Calculated properties

formula; space group; case; functional; remark; reduction of the lattice thermal conductivity at 300 K [%]; added thermal resistivity at 300 K [m K/kW]
diamond-cubic Ge; Fd-3m; Y on Ge's site, charge -1, Y relaxed off the site, no free-carrier scattering, 1e20 defects/cm³; r2SCAN + T-matrix and Boltzmann transport; "this method missed its lab check on dopants that give free carriers; rough, as an atom is too loosely held to be harmonic"; 66; 32